Simulation summary

When Cl_{S} (site 2 of 5) in ordered PbS0.625Se0.375 (Pm, no. 6) (1 out of 10) is calculated with r2SCAN+rVV10+SOC, the theoretical gap between filled and empty levels is 0.000 eV.
When TiMnSb (Pnma) is calculated with r2SCAN meta-GGA (remark: doubtful), the magnetic moment is 0.68 μB per atom.
We ran HISS+SOC on a freestanding sheet of ordered PtS0.5Se1.5 and found that its electron affinity is 4.24 eV.
When the (0 1 0) facet of AlGa2PAs2 (Imm2, no. 44) (5.9-Å-thick slab) is calculated with vdW-DF2, the ionization energy is 5.31 eV.
We ran HISS on V substituting for Si in orthorhombic MgSiN2 (Pna21) (1 in 8) and found that its theoretical gap between filled and empty levels is 3.996 eV, its net spin moment of the cell is 1 μB and its largest spin moment on one atom is 0.839 μB.
When P_{Te} (10-fold site) in Tl5Te3 (I4/mcm, no. 140) (1 out of 12) is calculated with r2SCAN meta-GGA, the substitution energy is 1.85 eV.
When neutral V_{Sn} in Sn4NbTi (I4/mcm, no. 140) (supercell size: 24 atoms, reference: pure elements) is calculated with r2SCAN meta-GGA, the formation energy is 1.84 eV.
When the (1 0 1) facet of Ga2Co3V (P4/mmm, no. 123) (10.4-Å-thick slab) is calculated with DFT (PBEsol), the work function is 4.32 eV.
We ran HSE06 hybrid DFT on the (0 1 0) facet of WMnAl2O8 (Cmmm, no. 65) (9.7-Å-thick slab) and found that its magnetic moment is 0.25 μB per atom.
We ran DFT (PBEsol) on neutral Sn_{Mg} (13-fold site) in Sn2CoMg6 (P-62m, no. 189) (supercell size: 27 atoms, reference: pure elements) (remark: doubtful: a label or description may not fit the structure that was computed) and found that its formation energy is -0.04 eV.
We ran DFT (PBEsol) on the (1 0 0) facet of Ga3In2As3Sb2 (Imm2, no. 44) (6.3-Å-thick slab) and found that its ionization energy is 4.76 eV.
We ran r2SCAN meta-GGA on neutral V_{W} in WBa3O5Cl2 (P21/m, no. 11) (44 atoms per supercell) and found that its theoretical widest gap near the Fermi level is 2.662 eV and its theoretical gap between filled and empty levels is 0.727 eV.
When the (1 1 0) facet of CoMoTiHf (F-43m, no. 216) (8.8-Å-thick slab) is calculated with DFT (PBEsol), the theoretical band gap is 0.00 eV.
When Co3Fe2Mn2 (Imm2, no. 44) is calculated with PBEsol+DMFT, the theoretical band gap is 0.00 eV.
We ran PET-OMat-S (machine-learned potential) on neutral V_{Th} in cubic Laves phase Os2Th (24-atom host supercell, Os-rich regime) and found that its formation energy is 2.64 eV.
We ran DD-r2SCANH on neutral V_{Sb} in Al7P4Sb3 (R3, no. 146) (42 atoms per supercell) and found that its theoretical gap between filled and empty levels is 0.919 eV, its net spin moment of the cell is 1 μB and its largest spin moment on one atom is 0.089 μB.
When the (3 1 1) facet of WTa (Fd-3m, no. 227) (5.8-Å-thick slab) is calculated with HSE06 hybrid DFT (remark: doubtful: it includes the strain energy of another functional's geometry), the surface energy is 3.74 J/m².
We ran DFT (PBEsol) on Si_{Ga} in Ga2SSe2 (I41md, no. 109) (1 out of 12) and found that its theoretical widest gap near the Fermi level is 1.262 eV and its theoretical gap between filled and empty levels is 0.000 eV.
When the (1 0 0) facet of GaZn3Ca (I4mm, no. 107) (8.3-Å-thick slab) is calculated with r2SCAN+rVV10 (remark: doubtful: it includes the strain energy of another functional's geometry), the surface energy is 1.17 J/m².
We ran r2SCAN meta-GGA on neutral V_{In} (13-fold site) in In2Ag3AuNi6 (P3m1, no. 156) (36 atoms per supercell) and found that its density of states within about 0.4 eV of the Fermi level is 1.094 states/eV per atom.
We ran DFT (PBEsol) on GaAl2Pt3Zr3 (Amm2, no. 38) and found that its density is 10.45 g/cm³, its mean distance to the nearest neighbour is 2.663 Å, its lattice constant a is 3.597 Å, its lattice constant b is 12.21 Å, its lattice constant c is 7.109 Å and its mean distance from Ga to its 4 nearest neighbours is 2.647 Å.
We ran DFT (PBEsol) on GaPd2Sr2 (Immm, no. 71) and found that its lowest optical phonon at the zone centre (negative if imaginary) is 91.51 cm⁻¹.
When neutral H_{i} in CoNaK2N6O12 (Fm-3, no. 202) (44 atoms per supercell) is calculated with optB88-vdW, the net spin moment of the cell is 1 μB and the largest spin moment on one atom is 0.299 μB.
We ran HSE12 on K2SO3 (P-3m1, no. 164) and found that its theoretical widest gap near the Fermi level is 6.809 eV and its theoretical gap between filled and empty levels is 6.809 eV.